Calculated properties

| Crystal | Case | Functional | Shortest bond from adsorbate N to surface Ir [Å] | N-H bond length within the adsorbate [Å] | N-N bond length within the adsorbate [Å] |
|---|---|---|---|---|---|
| NHNH* on F-precovered Ir(111), 13.6 F nm⁻² | slab area 1.03 × 10⁻¹⁴ cm² per cell | rev-vdW-DF2 | 1.99 | 1.03 | 1.27 |